P replacing Si at the (101) twin boundary in NiSi with the MnP structure, Si substitutional site, 1.8 Å off the boundary plane, 1 solute/1.01 nm²
functional: DFT-r2SCAN
remark: not checked against measurements
segregation energy relative to a substitutional site in bulk NiSi (negative = favorable segregation): -0.05 eV